Simulation summary

Within r2SCAN0, Ga3Al2InSb3As3 (P1) (remark: doubtful: it includes the strain energy of another functional's geometry) is found to have a mixing energy relative to GaInSbAs and GaAlSbAs in the Pmm2 structure of 0.460 meV atom⁻¹.